orthorhombic CuAu$_3$Ag$_2$In$_4$Sn$_2$ (Pmm2) / HSE (remark: doubtful: the k-mesh, or the interpolation on it, may be too coarse) / mean density of states in a window of roughly ±0.4 eV centred on E$_F$: 0.367 states/eV per atom
monoclinic In$_5$GaN$_5$As (Cm), +1% biaxial strain in the (001) plane / optPBE-vdW / mean density of states in a window of roughly ±0.4 eV centred on E$_F$: 0.070 states/eV per atom
monoclinic Pd$_6$MnNiS$_8$ (P2/m), +1% uniaxial strain along [100], other dimensions held / GGA-PBEsol / mean density of states in a window of roughly ±0.4 eV centred on E$_F$: 0.296 states/eV per atom / spin polarization near the Fermi level: -31.46 % / maximum site-projected spin moment: 3.548 μB / elastic strain energy: 0.793 meV atom⁻¹ / σ (uniaxial, tension positive): 1.632 GPa
monoclinic TaMo$_3$Se$_6$Te$_2$ (Cm), +2% uniaxial strain along [100] / r²SCAN / mean density of states in a window of roughly ±0.4 eV centred on E$_F$: 0.376 states/eV per atom
monoclinic MnFeCo$_2$Pd$_6$ (P2$_1$/m) / HSE / mean density of states in a window of roughly ±0.4 eV centred on E$_F$: 0.358 states/eV per atom / spin polarization near the Fermi level: -36.97 % / maximum site-projected spin moment: 4.347 μB
monoclinic TaMo$_6$Cr (C2/m), C2/m order / GGA-PBEsol / mean density of states in a window of roughly ±0.4 eV centred on E$_F$: 0.590 states/eV per atom / maximum zone-centre phonon frequency ω$_{max}$ of the modelled cell: 270.4 cm⁻¹ / relative energy E$_{rel}$ (reference: Cmmm ordering): -8.414 meV atom⁻¹
tetragonal Re$_3$Pb (P4mm) / r²SCAN / mean density of states in a window of roughly ±0.4 eV centred on E$_F$: 0.732 states/eV per atom
hexagonal Mo$_3$GaC$_2$ (P6$_3$/mmc) / AM05 / mean density of states in a window of roughly ±0.4 eV centred on E$_F$: 0.671 states/eV per atom
orthorhombic NiAg$_8$In$_5$ (Amm2), at 20 GPa / GGA-PBEsol / mean density of states in a window of roughly ±0.4 eV centred on E$_F$: 0.296 states/eV per atom
tetragonal Ti$_4$RuFe$_3$ (I4/mmm), I4/mmm order with 50% unlike pairs / GGA-PBEsol / mean density of states in a window of roughly ±0.4 eV centred on E$_F$: 0.469 states/eV per atom / relative energy E$_{rel}$ (reference: P4/mmm ordering): 1.328 meV atom⁻¹
monoclinic C$_4$H$_6$Te$_4$ (P2$_1$/c) / mTASK / mean density of states in a window of roughly ±0.4 eV centred on E$_F$: 0.099 states/eV per atom
orthorhombic CsErCdTe$_3$ (Cmcm), +1.5% uniaxial strain along [001], other dimensions held / GGA-PBEsol / mean density of states in a window of roughly ±0.4 eV centred on E$_F$: 0.868 states/eV per atom / spin polarization near the Fermi level: -73.55 % / maximum site-projected spin moment: 2.619 μB / elastic strain energy: 1.291 meV atom⁻¹ / σ (uniaxial, tension positive): 0.727 GPa